First-principles data

| Crystal | System | Functional | Remark | Result |
|---|---|---|---|---|
| pristine (100) face of ZrN | ordered monolayer of the thiol C18H38S (R-SH → RS* + ½ H2, R = octadecyl), grafting density 3.18 molecules/nm², 1 per simulation cell | rev-vdW-DF2 | - | number of tail bonds in the gauche conformation 0 per cell; number of adsorbate–surface bonds averaged over the molecules 2 per molecule; average S(molecule)–Zr(surface) bond distance 2.75 Å |
| amorphous In-Ga oxide (In:Ga = 1:5) | Ga atom (bonded to 4 O; 3.95 Å from the defect) at an O vacancy (charge 0; the missing O was bonded to 1 In and 2 Ga; nearest metals Ga at 1.3 Å, Ga at 1.4 Å, In at 2.6 Å, Ga at 3.3 Å and In at 3.7 Å) | HSE06 on r2SCAN geometries | such values missed their lab check; a learned potential made the glass | ⁷¹Ga QCC (C_Q) 25.6 MHz |